Calculated properties

With LAK on r²SCAN geometries, we obtain for an In atom (bonded to 5 O at 2.08 to 2.25 Å) in amorphous InGaZnO₄ with a low mass density of 4.75 g cm⁻³ (defect-free, quenched sample 4) (remark: such values missed their lab check, which had only other elements; a learned potential made the glass) a ¹¹⁵In quadrupolar coupling constant C_Q of -177 MHz. With HSE06-D3(BJ)//r²SCAN+rVV10, we obtain for the reaction HfCl4 → HfCl3* + Cl* at a full inhibitor layer of aniline (bound by aniline + OH* → C6H6N* + H2O; 3.6 per nm²) on OH-terminated wz-CoO(0001), 5.7 bridge-bonded OH per nm², a model for cobalt's native oxide (1.40 nm² cell) (remark: not checked against measurements; from a constrained structure, not a true saddle; the constraint may raise the top) an ETS − E(separated reactants) of -2.50 eV, an activation barrier from the adsorbed state of 0.18 eV and a transition-state destabilization by the inhibitor (positive if raised), inhibited minus uninhibited surface at their respective best sites of 0.47 eV. With r2SCAN, we obtain for amorphous indium zinc oxide (In:Zn = 1:2 in atomic ratio) with interstitial hydrogen (charge -1, as a hydroxyl whose O is bonded to In at 2.24 Å, In at 2.26 Å, In at 2.28 Å, with the next O 1.59 Å from H) (remark: a learned potential made the glass; this method's wavenumbers just missed their lab check) a harmonic O–H bond-stretching wavenumber of 2930 cm⁻¹, a r(O–H) of 1.005 Å and a Bader charge of H of 0.63 e. With HSE06 on r²SCAN geometries, we obtain for the recoil ejection of O(CH3) from the surface of α-cristobalite SiO2(101) with 4.9 OCH3 per nm² (kick along the outward normal to the group O(CH3) as a whole, which has 1 O-Si bond to the surface and whose O lies 1.83 Å below the highest atom, 1.63 nm² cell at 0 K) (remark: not checked against measurements) a neutral O(CH₃) removal energy at frozen geometry of 5.34 eV. With r²SCAN with HSE06 band edges, we obtain for a Ru-for-Si substitution (Ru_Si) in sinoite (disilicon dinitride oxide) (in the growth that favours it most, with chemical potentials relative to the elements of 0 eV for Ru and -1.69 eV for Si) (remark: not converged with the cell's size; not checked against measurements) an E_f(q = +2, EF = E_VBM) of 3.31 eV, an E_f(q = +1, EF = E_VBM) of 3.55 eV, an E_f(q = 0, EF = E_VBM) of 5.32 eV, an E_f(q = -1, EF = E_VBM) of 9.09 eV, an E_f(q = -2, EF = E_VBM) of 14.21 eV and a defect formation energy E^f for a mid-gap Fermi level of 5.32 eV. Calculations on the reaction AlH3Cl* + ScCl2* → AlH2Cl* + ScHCl2* on Al/Sc-terminated Al3Sc(111) with rev-vdW-DF2 (remark: the barrier may be too low, as DFT didn't follow the whole path) yield a transition-state Al–H bond length for the bond being broken of 2.03 Å, a transition-state H–Sc distance for the bond being formed of 2.67 Å, a rigid-slab imaginary frequency at the first-order saddle point, given as a positive number of 286 cm⁻¹ and a net Bader charge on the adsorbate in the activated complex of -1.02 e. Calculations on the gas-phase reaction ZrCl3(Me-amd) → ZrCl2(Me-amd) + Cl (Me-amd: N,N'-dimethylacetamidinato) with PBE0-D3(BJ) yield a reactant Zr-Cl distance to the leaving group of 2.375 Å, a total Wiberg-Mayer bond order to the leaving ligand of 0.91, a k_rel (relaxed force constant) of the bond undergoing dissociation of 194 N/m, a Q_Bader(L), L = leaving ligand, reactant geometry of -0.65 e and an electronic dissociation energy with fragments kept at their geometries in the reactant of 509 kJ mol⁻¹. Calculations on Si–Si scission by F⁻(aq) at Si(OH)F-Si in a Si(100) cluster model (edge site, H-terminated Si10 cage) (3 further explicit waters, etchant at 1 mol/L, associative path) with ωB97M-V/C-PCM//B3LYP-D4 (remark: this method missed its lab check; in ωB97M-V/SMD it lies below a neighboring minimum, so is no barrier from that side) yield a Gibbs energy of activation Δ‡G for TS1 measured from the isolated reactants (formation of the Si-F bond, 25 °C) of 21.7 kJ mol⁻¹.